Simulation summary

DFT (PBEsol) gives HgZnCd₂Te₄ in No. 25 a formation energy of -0.32 eV/atom.

revTPSS predicts that Ca3Al3Si2NbO14 in P321 has a formation energy of -3.04 eV/atom.

DFT (PBEsol) predicts that Ga₅Zr₃ in No. 47 has a formation energy of -0.60 eV/atom.

TM predicts that BiAl₂IrO₈ in No. 65 (remark: doubtful: it includes the strain energy of another functional's geometry) has a formation energy of -1.77 eV/atom.

PET-OMat-S (machine-learned potential) predicts that In₅CuAg₄ in No. 156 has a formation energy of 0.05 eV/atom.

DFT (PBEsol) gives BaPtAs2 in Cmcm a formation energy of -0.89 eV/atom.

DFT-LDA predicts that GaAl2Se3 in C2/m (remark: doubtful: it includes the strain energy of another functional's geometry) has a formation energy of -0.63 eV/atom.

SevenNet-0 (machine-learned potential) gives Ac₂SH₄ in No. 166 a formation energy of -1.06 eV/atom.

r2SCAN meta-GGA predicts that MoTi₂Cd in No. 123 has a formation energy of -0.13 eV/atom.

DFT (PBEsol) gives NbPtS4 in P2/m (remark: doubtful: it includes the strain energy of another functional's geometry) a formation energy of -0.68 eV/atom.

DFT-LDA predicts that GaAgSeSO₈ in No. 12 (C2/m-ordered, unlike-pair fraction 100%) (remark: doubtful: it includes the strain energy of another functional's geometry) has a formation energy of -1.32 eV/atom.

DFT-LDA gives C₁₀H₈BrP₃O₂ in No. 11 (remark: doubtful: it includes the strain energy of another functional's geometry) a formation energy of -0.14 eV/atom.

MACE-MPA-0 (machine-learned potential) predicts that In₅Ir₂Ba in No. 71 has a formation energy of -0.31 eV/atom.

vdW-DF2 gives PdNiSe₂ in No. 58 (remark: doubtful: it includes the strain energy of another functional's geometry) a formation energy of 0.06 eV/atom.

mBEEF predicts that W₆Ta₂Ti in No. 162 (remark: doubtful: it includes the strain energy of another functional's geometry) has a formation energy of -0.07 eV/atom.

r2SCAN+rVV10 predicts that Al₆Rh₂PtCo₂Ru in No. 25 has a formation energy of -0.87 eV/atom.

vdW-DF-cx gives InCu₄Li in No. 216 (remark: doubtful: it includes the strain energy of another functional's geometry) a formation energy of -0.05 eV/atom.

DFT (PBEsol) predicts that PdNiSi in P4/nmm has a formation energy of -0.73 eV/atom.

r2SCAN meta-GGA predicts that Cd₆S₂Se₃Te in No. 8 has a formation energy of -0.73 eV/atom.

TPSS gives HgKF₃ in No. 221 a formation energy of -1.93 eV/atom.

DFT (PBEsol) gives In2Al4N3As3 in Cm a formation energy of -0.45 eV/atom.

PET-MAD-S 1.6 (machine-learned potential) gives SnNaSb in No. 186 a formation energy of -0.33 eV/atom.

DFT (PBEsol) predicts that ScInPbBr6 in P312 has a formation energy of -1.34 eV/atom.

PET-OMat-S (machine-learned potential) gives Al₅Mn₂Hf in No. 139 a formation energy of -0.34 eV/atom.

TM gives Sn₃SSe₃Te₂ in No. 156 (remark: doubtful: it includes the strain energy of another functional's geometry) a formation energy of -0.34 eV/atom.

DFT (PBEsol) gives GaScCuTe₄ in No. 16 a formation energy of -0.34 eV/atom.

DFT (PBEsol) predicts that BiFe₂Sr₂PN in No. 8 has a formation energy of -0.62 eV/atom.

RPA@r2SCAN predicts that IrRhZnGa in F-43m (remark: doubtful: it includes the strain energy of another functional's geometry) has a formation energy of -0.54 eV/atom.

DFT-LDA predicts that AuFe₄GeC₂ in No. 187 has a formation energy of -0.03 eV/atom.

DFT (PBEsol) gives CoMnC₂ in No. 6 a formation energy of 0.42 eV/atom.

r2SCAN meta-GGA gives Bi₂TeO₆ in No. 64 a formation energy of -1.31 eV/atom.

TM predicts that C₁₃H₆S₁₂ in No. 2 (remark: doubtful: it includes the strain energy of another functional's geometry) has a formation energy of 0.17 eV/atom.